Calculations on the (11-20) facet of hexagonal Mg2PCl (space group P-6m2, #187) (6.7 Å thin film) with DFT-LDA yield an EA of 3.88 eV. With DFT-LDA, we obtain for a freestanding sheet of rhombohedral BaSnPCl (space group R3m, #160) (thickness 1 layer) (remark: doubtful) an EA of 3.91 eV. With HSE06@PBE, we obtain for the (100) facet of tetragonal ZrSiO4 (zirconium(IV) silicate) (space group I-4m2, #119) (3.7 Å thin film) an EA of 2.99 eV. Calculations on a freestanding sheet of trigonal HfZr3S8 (space group P-3m1, #164) (thickness 1 layer) with DFT-LDA yield an EA of 5.58 eV. Calculations on the (010) facet of orthorhombic CdZnSe2 (space group Pmc21, #26) (14.4 Å thin film) with PBEsol+U yield an EA of 4.37 eV. With DFT (PBEsol), we obtain for the (100) facet of orthorhombic HfSiO4 (hafnium(IV) silicate) (space group Pmn21, #31) (8.9 Å thin film) an EA of 2.53 eV. With DFT (PBEsol), we obtain for the (001) facet of orthorhombic MgSn2O5 (space group Cmcm, #63) (10.2 Å thin film) an EA of 5.59 eV. With HSEsol, we obtain for the (111) facet of diamond-cubic germanium (space group Fd-3m, #227) (H-passivated thin film, t = 6.7 Å) an EA of 3.85 eV. Calculations on a freestanding sheet of monoclinic WMoSSe3 (space group Cm, #8) (thickness 1 layer) with HSE06 hybrid DFT (remark: doubtful) yield an EA of 3.80 eV. With HSE06 hybrid DFT, we obtain for the (11-20) facet of rhombohedral HgZnSSe (space group R3m, #160) (16.3 Å thin film) an EA of 4.46 eV. With DFT (PBE), we obtain for the (100) facet of tetragonal BiSi2TaO8 (space group I-4m2, #119) (10.3 Å thin film) an EA of 4.19 eV. Calculations on the (0001) surface of Rb3Bi (space group P63/mmc) (5.8 Å film) with revPBE+D3(BJ) yield an EA of 1.83 eV.